Computed values

Crystal	Space group	Case	Method	Remark	Result
uncovered (0001) face of cobalt	-	surface Co atom (bonded to 9 Co, and to Cl of the adsorbate; 0.1 Å above the adsorbate-free surface's top heavy atom; one of 3 alike) beside adsorbed atomic Cl, surface coverage 1.19 nm⁻²	r2SCAN ΔSCF on r2SCAN+rVV10 geometries	its calibration, in a metal, may not carry over; about the mean of a spin-split line	Co 2p3/2 core-level binding energy (CLBE, Fermi-level reference, aligned to one measured peak) 778.25 eV
monoclinic HfO2	P21/c	La on Hf's site next to Zr on Hf's site, charge +1, spin 1, about C1 symmetry, nucleus: Zr with 7 O at 2.05 to 2.20 Å, part of the defect, 2.05 Å from the atom with the most spin	PBEsol on HSE06 geometries	the isotropic part lacks core polarization	Zr-91 spin-dipolar hyperfine constant A_dip (A∥ = A_iso + 2A_dip) -0.18 MHz